Computed values

Formula & Space group & System & Method & Remark & Result \\
\hline
surface reaction SiH$_{2}$Cl$_{2}$* → SiH$_{2}$Cl* + Cl* on the silicon-terminated (111) face of C54-phase TiSi$_{2}$ at an initial CH$_{3}$CH(CH$_{3}$)O coverage of 4.4 per nm² & - & in-plane cell area 1.36 nm² & harmonic transition-state theory on r2SCAN+rVV10//rev-vdW-DF2 & the same calculation in rev-vdW-DF2 missed its lab check on clean surfaces' barriers; the surface itself rearranges; the layer rearranges into a higher form than its reference, and a lower one may exist; the layer has a lower arrangement that the search missed; counts from the reactant's rearranged layer; the top may be too high, as its layer is in a higher form than the reactant's; the search may have missed a lower arrangement of the layer; getting through the layer probably has a higher barrier & base-10 logarithm of the per-site reverse rate constant in s⁻¹ at 300 °C and unit coverages 6.0 \\
a-GaZnO (Ga:Zn = 1:1) & - & Ga atom (neighbours O at 1.82, 1.84, 1.85 and 1.86 Å; nearest metal Ga at 2.80 Å; 2.42 Å from the defect) at interstitial H (charge +1; as a hydroxyl; nearest metals Ga at 2.4 Å, Zn at 2.6 Å, Ga at 2.7 Å, Zn at 2.9 Å and Ga at 3.1 Å) & r2SCAN ΔSCF & not checked against measurements; a learned potential made the glass; without the cell's charged background, about 0.2 eV higher per unit of positive charge & Ga 2p core-level binding energy shift relative to the Ga average in the defect-free film 0.09 eV \\
Rh(111)/Pca2_1-Hf$_{0.5}$Zr$_{0.5}$O$_{2}$(111)/Rh(111) junction in short circuit & - & 6 cation planes thick, ordered alloy, fcc Rh strained to fit the film, abrupt single-domain model, polarization counted from cubic fluorite, with 1 O added for each outermost cation at its top interface, polarized away from the top interface & r2SCAN+rVV10 & the same calculation in HSE06 missed its lab check & electron injection barrier at the electrode from which the polarization points away 2.83 eV; electron Schottky barrier height with polarization pointing toward the interface 2.17 eV; hole barrier Φ$_{h}$ at the interface with negative bound polarization charge 1.69 eV; hole injection barrier at the electrode to which the polarization points 2.35 eV \\
quartz (SiO$_{2}$) & No. 154 & $\mathrm{S_{O}}$–$\mathrm{Cu_{i}}$, charge 0, spin 1/2, about C1 symmetry, nucleus: O with 2 Si at 1.64 Å and 1 Cu at 2.15 Å, 2.15 Å from the atom with the most spin & HSE06 & this charge is never the stable one & isotropic ¹⁷O hyperfine constant A$_{iso}$ -10.6 MHz; ¹⁷O anisotropic hfi parameter (A∥ − a)/2 -1.44 MHz; nuclear quadrupole coupling constant of ¹⁷O -4.82 MHz; quadrupole asymmetry parameter 0.78; integrated spin magnetization in the atom's Voronoi volume 0.013 electrons; s-projected spin magnetization within the atom's PAW sphere 0.001 electrons \\
a-InZnO (In:Zn = 2:1) & - & O atom (neighbours Zn at 1.97 Å (which has 4 O), Zn at 2.00 Å (4 O), In at 2.16 Å (6 O), In at 2.41 Å (5 O)), pristine, quenched model 5, 1 eV broadening, energies calibrated against the measured ZnO peak & LAK with a full core hole on r2SCAN geometries & such values missed their lab check; a learned potential made the glass & oxygen K-edge XAS onset (0.25 Mb cross-section threshold) 531.48 eV; center of gravity of the O K-edge absorption from 528 to 548 eV 538.22 eV; O K-edge NEXAFS peak position (1st of 3) 533.6 eV; O K-edge absorption peak energy (2nd of 3 peaks) 536.8 eV; O K-edge absorption peak energy (3rd of 3 peaks) 545.0 eV \\
a-InGaO (In:Ga = 2:1) & - & nearest metal to an H on metal at an O vacancy holding one H (charge -1; with two electrons trapped on metals) & LAK ΔSCF on r2SCAN geometries & not checked against measurements; a learned potential made the glass; without the cell's charged background, about 0.2 eV higher per unit of positive charge; most sites may ionize in a larger cell; some sites aren't minima in HSE06; some sites include a lasting rearrangement of the glass; most sites are probably less stable than at charge +1 & Ga 2p ⟨ΔE$_{b}$⟩ over 15 Ga sites (zero at the mean Ga binding energy of the film without defects) -0.23 eV; Ga 2p XPS binding-energy shift from the element's average in the defect-free film (lowest of 15 sites occupied by Ga) -0.61 eV; shift in Ga 2p core-electron binding energy (ΔCEBE) from the Ga average of the film without defects, maximum of 15 gallium sites 0.50 eV; ΔE$_{B}$(Ga 2p) averaged over the 5 sites with a first coordination shell of 3 O and 1 H, measured from the mean Ga value in the film without defects -0.35 eV; ΔE$_{B}$(Ga 2p) averaged over the 8 sites with a first coordination shell of 4 O and 1 H, measured from the mean Ga value in the film without defects -0.12 eV \\
an O vacancy near the interface of amorphous La2O3 on amorphous HfO2 & - & 3.2 Å into the amorphous HfO2 from interface 2, at a site bonded to 3 Hf & HISS & one site in one model; the glass itself may hold the carrier; the same calculation in HSE06 missed its lab check & E$_{t}$ − E$_{v}$ (0/-1), a-La$_{2}$O$_{3}$ 4.58 eV; E$_{t}$ − E$_{v}$ (-1/-2), a-La$_{2}$O$_{3}$ 4.91 eV \\
Pca2₁ Hf$_{0.5}$Zr$_{0.5}$O$_{2}$ with 6.25% La on cation sites and 3.12% H on anion sites & - & cell and ions relaxed to zero stress, single Hf$_{15}$Zr$_{15}$La$_{2}$O$_{62}$H$_{2}$ SQS cell & LDA & not checked against measurements & a-axis lattice parameter 5.219 Å; unit-cell parameter b 5.027 Å; lattice constant c 5.050 Å \\
the reactant complex of the gas-phase oxidative addition TaHCp2 + Si2H6 → TaH(SiH3)2Cp2 & - & triplet & PBE0-D3(BJ)//ωB97X-D3(BJ) & not checked against measurements; strong spin-orbit coupling is left out & relative enthalpy ΔH at 298 K (isolated reactants taken as zero) -14.9 kJ mol⁻¹ \\
amorphous In-Ga-Zn oxide (In:Ga:Zn = 3:2:1) & - & Ga atom (bonded to 4 O; 3.78 Å from the defect) at an O vacancy holding two H (charge +2; as one H on metal and a hydroxyl; the missing O was bonded to 1 In, 1 Ga and 1 Zn; nearest metals Zn at 1.9 Å, Ga at 1.9 Å, In at 2.3 Å, Ga at 3.3 Å and In at 3.7 Å) & r²SCAN & such values missed their lab check; a learned potential made the glass & quadrupole interaction constant C_Q of the ⁷¹Ga nucleus 21.4 MHz; η (EFG) 0.53 \\
ScF3(100) at its sixfold site & - & ligand transfer F* + Al(CH3)3 → CH3* + AlF(CH3)2, which hands CH3 to a top Sc atom (originally bonded to 6 F), 1.62 nm² cell & r2SCAN+rVV10 & not checked against measurements & adsorption energy before reaction (negative if bound) -1.97 eV; overall reaction energy, separated reactants to separated products 0.53 eV; energy of reaction from the isolated reactants to the adsorbed products, without desorption -1.97 eV; energy change on desorption of the gaseous product 2.50 eV \\
MoP & P-6m2 & Ta migration by the vacancy mechanism, on Mo's site, paired with a vacancy of Mo & RPBE on r2SCAN geometries & not checked against measurements; a structure wasn't relaxed in its final electronic state; activation energies built on it missed their lab check & migration barrier within the (001) plane 3.95 eV; upper bound on the barrier to 3D long-range migration, E$_{m}$ 5.50 eV; energy of the highest solute–vacancy exchange transition state above the lowest-energy solute–vacancy pair 3.90 eV \\